First-principles data

Task: estimate the r²SCAN ΔSCF on r²SCAN+rVV10 geometries result for a surface Ga atom (bonded to 4 O, and to N of the adsorbate; 0.9 Å below the adsorbate-free surface's top heavy atom; one of 2 alike) beside intact adsorbed Sn(NMe2)4 on amorphous InGaZnO4 with 6.9 OH per nm² (coverage 0.86 per nm²) (remark: its lab check passed, but had no case like this; one small patch, and a learned potential made the glass; the surface is metastable, as it has a lower form; its calibration, in a metal, may not carry over; at best metastable, as a reacted form is lower).
Answer: core-level Ga 2p3/2 binding energy (from the vacuum level of the adsorbate-free surface, calibrated to one measured line) 1122.04 eV